Computed values

Task: estimate the DFT (PBEsol) result for Sc2LuAlO6 in R-3.
Answer: ε_s 16.0

Q: What does r2SCAN+D3(BJ) give for AlNbO₄ (aluminum orthoniobate) in I4̄m2, tetragonal (started as Imm2)?
A: The ε_s is 21.4.
Experimentally, AlNbO4 (C2/m) has a static permittivity of 12 (ceramic, at microwave frequency).